Calculated properties

ordered Rb0.5K0.5AlSi (Pmma), (001) slab / DFT (r2SCAN) / electron work function: 1.37 eV
B2 RhY, (211) slab / r²SCAN+rVV10 / electron work function: 3.14 eV
iridium platinum germanide (IrPtGe) (Pnma), (210) slab / DFT (r2SCAN) / electron work function: 5.05 eV
FeTe2 (Pa-3), (100) surface / r²SCAN+rVV10 / electron work function: 4.66 eV
calcium yttrium germanide (CaYGe3) (Cmcm), (010) slab / DFT (r2SCAN) / electron work function: 2.18 eV
LuIn (P4/mmm), (111) surface / DFT-PBE / electron work function: 3.33 eV
intermetallic Ba2Pd2Pb (C2/c), (110) slab / DFT (r2SCAN) / electron work function: 1.87 eV
intermetallic Li2PtPb (F-43m), (110) slab / r²SCAN+rVV10 / electron work function: 3.92 eV